Within r2SCAN+rVV10 with HSE06 band edges, the hexagonal PtSn (10-10)/cubic LiF (100) interface (remark: this method failed a lab check: a barrier's change between two metals on one substrate) is found to have an n-type Schottky barrier of 5.95 eV and a p-type Schottky barrier of 5.90 eV.